DFT results

Sr$_{15}$RhGe$_{16}$O$_{48}$ (space group Fmm2); r2SCANh; formation energy: -2.3 eV/atom
MgMnO$_3$ ilmenite; r2SCAN+rVV10; formation energy: -2.5 eV/atom
Bi$_2$SeS$_2$ (space group Pnma); r2SCAN+rVV10; formation energy: -0.4 eV/atom
ZrZn$_2$Ga (space group P4/mmm); r2SCAN; formation energy: -0.5 eV/atom
MgHfO3 (space group R3c); PBE0; formation energy: -3.3 eV/atom
Y4RhGa3 (space group Pmm2); r2SCAN; formation energy: -0.8 eV/atom
Tl2SnTe3 (space group Pnma); r2SCAN+rVV10; formation energy: -0.3 eV/atom
Ti$_2$W (space group P-3m1); r2SCAN; formation energy: 0.0 eV/atom